First-principles data

- Be4IrGa (space group #216): PBEsol (remark: without LO-TO splitting) maximum zone-center phonon frequency (no LO-TO splitting) 792 1/cm
- NaBaBO3 (space group #12): PBEsol (remark: without LO-TO splitting) maximum zone-center phonon frequency (no LO-TO splitting) 1220 1/cm